Simulation summary

* orthorhombic CdO<sub>3</sub>Zn<sub>2</sub> (space group #71): MACE-MPA-0 (machine-learned potential) atomic volume 11.3 Å³/atom
* MgSnN2 (space group R3m): r²SCAN atomic volume 14.1 Å³/atom
* Ga3Al2N3P2 (space group R3m): PET-OMat-S (machine-learned potential) atomic volume 14.7 Å³/atom
* triclinic ordered InTe<sub>0.5</sub>S<sub>2.5</sub> (space group #1): PET-OMAD-S (machine-learned potential) atomic volume 27.5 Å³/atom